r2SCAN+rVV10 run on BiS3Sm (No. 11) (remark: 4f levels left out) finished: calculated energy band gap = 1.29 eV